| formula | space group | system | theory | remark | result |
|---|---|---|---|---|---|
| BaLaNi2As2 | P-3m1 | - | DFT-HSE06 | - | bulk modulus K 81 GPa |
| wurtzite magnesium telluride | - | under biaxial strain of +3% in the (0001) plane | DFT (LDA) | - | ΔE vs. the undeformed cell 11.11 meV/atom; mean in-plane stress σ∥ (positive = tensile) 1.746 GPa |
| Cr3N | P6322 | under biaxial strain of -4.5% in the (0001) plane | DFT-r2SCAN | - | volume per atom 9.5 Å^3/atom |
| Hf3TaN4 | Pmm2 | ε_[100] = +1.5%, uniaxial | DFT-PBEsol | - | electron-phonon resistivity at 300 K 18.5 uOhm cm |
| Ag4Au4Ge | I4/mmm | - | HISS | - | volume per atom 17.5 Å^3/atom |
| ordered Ta2Ga0.5In0.5C | P-6m2 | - | DFT-HSE06 | doubtful: it includes the strain energy of another functional's geometry | ΔEf -0.58 eV atom⁻¹ |
| ordered Ta3ZnAl0.5In1.5 | I4mm | - | DFT (LDA) | - | N(E) within ~0.4 eV of EF 0.436 states/eV per atom |
| Ru2Ni4AlGe5 | I4/mmm | - | DFT-HSE06 | - | ΔEf -0.28 eV atom⁻¹ |
| Cu2ZnI2Cl2 | Cmm2 | - | DFT-PBEsol | - | volume per atom 25.4 Å^3/atom |
| Sr2CoAuO | P4/mmm | - | DFT (LDA) | - | ΔEf -1.21 eV atom⁻¹ |
| ScZrN2 | P4/mmm | - | optPBE-vdW | without LO-TO splitting | ω_max(Γ) 486 cm-1 |
| Ca3GaO | Pm-3m | - | DFT-PBEsol | without LO-TO splitting | ω_max(Γ) 302 cm-1 |
| YZrSnC | P-3m1 | - | DFT-r2SCAN | doubtful | electron-phonon resistivity at 300 K 46.0 uOhm cm |
| ordered In0.6Ga0.2Al0.2Sb | Cm | - | BLYP | - | ΔEf -0.26 eV atom⁻¹ |
| BaSnSSe | Pmm2 | - | MS2 | - | theoretical band gap Eg 0.47 eV |
| ordered K0.5NaRb0.5AgBi | Pm | - | DFT-r2SCAN | - | electron band mass 0.18 m_e |